Calculated properties

Q: What does SevenNet-0 (machine-learned potential) give for copper(II) hexafluorozirconate (CuZrF6) in I4/m, no. 87 (remark: doubtful: it includes the strain energy of another functional's geometry)?
A: The total energy with respect to the P-3 structure is -88.32 meV per atom.